[r2SCAN+U] Ba2Sr2HgMn2O9 (space group P321) (remark: the magnetic order is undecided): largest site-resolved magnetic moment = 2.61 Bohr magnetons, μ0M = 0.00 T, magnetic energy difference ΔE = E_other − EFM (lowest-energy other order) = -12 meV per magnetic atom
[r2SCAN] cubic FeNi6Cu (space group Fm-3m): largest site-resolved magnetic moment = 3.12 Bohr magnetons, μ0M = 0.92 T, unsigned degree of spin polarisation at EF = 57 %, magnetic energy difference ΔE = E_other − EFM (lowest-energy other order) = 66 meV per magnetic atom